Simulation summary

When Cu at a substitutional site in diamond cubic Si [No. 227] (net spin 1 μB at charge 0 and 0 μB at charge -1) is calculated with DD-r2SCAN (remark: the spin is unsure; a lower electronic state was found; such values missed their lab check), the PL band width W(0 K) for hole capture by the -1 state is 0.08 eV. When Zn on La's site in hexagonal La2O3 [P-3m1] (net spin 1 μB at charge -2 and 0 μB at charge -3) is calculated with DFT (r2SCAN) (remark: one charge is never the lowest (negative U); the host also self-traps holes; such values missed their lab check), the PL band width W(0 K) for hole capture by the -3 state is 0.46 eV.